| crystal | space group | system | functional | work function [eV] |
|---|---|---|---|---|
| W2VSi6(110) surface | I4/mmm | 6.7 Å thin film | DFT-r2SCAN | 4.3 |